DFT results

Crystal	Space group	System	Method	Formation energy with Fermi level at valence band top (charge +2) [eV]
Dy2OS2	P21/c, No. 14	N replacing S (N_S), site 4e at 0.42 0.22 0.47, in the growth that favours it most	r2SCAN with HSE06 band edges	0.59